DFT results

[DFT (LDA)] tetragonal Ge5 N8 Si1 (space group I-4): volume = 10.6 Å³/atom
[DFT-PBE] monoclinic I1 Ni2 P1 (space group Cm): volume = 18.3 Å³/atom
[PET-MAD-S 1.6 (machine-learned potential)] monoclinic Al2 Ga1 In1 P4 (space group Pm): volume = 21.7 Å³/atom
[DFT-PBEsol] monoclinic B4 In2 Mn3 V1 (space group Cm): volume = 10.5 Å³/atom
[DFT-PBE] rhombohedral Sb3 Se8 (space group R-3) (remark: doubtful: it relaxed to a cell whose proportions differ from the given one's by over 8%): volume = 29.1 Å³/atom
[PET-OMAD-S (machine-learned potential)] monoclinic Co3 O6 Pd2 Pt1 (space group C2/m): volume = 10.1 Å³/atom
[PET-OMat-S (machine-learned potential)] Cd3CoSe3S (space group Amm2): volume = 26.6 Å³/atom
[DFT-PBEsol] tetragonal Hf1 N2 Ti1 (space group P4/mmm): volume = 10.5 Å³/atom